Computed values

Compound  Case  Functional  Remark  Result
a-HfO2 surface with an areal OH density of 6.7 × 10¹⁴ cm⁻²  reaction O-AlCl2* + H2O → O-AlCl(OH)* + HCl (co-reactant's ligand exchange; following O-H* + AlCl3 → O-AlCl2* + HCl; the grafted Al is bonded to one O and one OH of the surface), lateral cell size 1.19 nm²  transition-state theory on HSE06-D3(BJ)//r2SCAN+rVV10  r2SCAN+rVV10 missed its lab check on barriers; a lower path may exist; one patch of a glass that a learned potential made; the barrier may be largely the molecule's release from another site; the products lie above the transition state  log10 of the pseudo-first-order rate constant (s⁻¹) for reaction of a free site with the gas at 1 Torr and 100 °C -2.4; log10 of the pseudo-first-order rate constant (s⁻¹) for reaction of a free site with the gas at 1 Torr and 200 °C -1.4; log10 of the pseudo-first-order rate constant (s⁻¹) for reaction of a free site with the gas at 1 Torr and 300 °C -0.8; log10 of the pseudo-first-order rate constant (s⁻¹) for reaction of a free site with the gas at 1 Torr and 400 °C -0.3; log10 of the rate constant (s⁻¹) for reaction from the adsorbed state at 100 °C -1.4; log10 of the rate constant (s⁻¹) for reaction from the adsorbed state at 200 °C 1.7
clean Si(111)-(2×2) adatom surface  band of the rock of GeH3 bonded to Si (mixed with the motion of the slab's own bonds; 4 modes per cell) at the reacting site after the step Ge2H6(g) → GeH3* + GeH3* (at an adatom and the nearest rest atom (bare Si and bare Si)), A_cell = 1.5 nm²  r2SCAN+rVV10  not checked against measurements; the product may have lower forms  infrared intensity I_⊥ (per cell, field perpendicular to the surface plane) 0.0 km/mol
a-In–Ga–Zn–O with cation ratio In:Ga:Zn = 2:1:1  O atom (of a hydroxyl; neighbours Zn at 2.00 Å (which has 4 O), In at 2.26 Å (5 O), In at 2.40 Å (5 O); H at 0.983 Å; 0.98 Å from the defect) at interstitial H (charge +1; as a hydroxyl; nearest metals Zn at 2.6 Å, In at 2.7 Å, In at 3.0 Å, In at 3.0 Å and In at 3.0 Å)  r2SCAN  such values missed their lab check; a learned potential made the glass; includes a lasting rearrangement of the glass  electric quadrupole coupling constant C_Q of the O-17 nucleus -5.35 MHz; asymmetry η_Q of the quadrupole coupling tensor 0.18
reaction Rh(EtCp)(cod)* → Rh(cyclo[C(CHCH3)CHCHCHCH])(cod)* + H* on Rh(111) precovered with 7.6 O per nm²  1.57 nm² cell, cod: 1,5-cyclooctadiene  optB88-vdW//rev-vdW-DF2  the same calculation in rev-vdW-DF2 missed its lab check on clean surfaces' barriers; the layer has a lower arrangement that the search missed; the layer rearranges into a higher form than its reference, and a lower one may exist; the search may have missed a lower arrangement of the layer; it binds differently on the clean surface  change in transition-state energy from the clean surface, with both energies relative to the gas 0.61 eV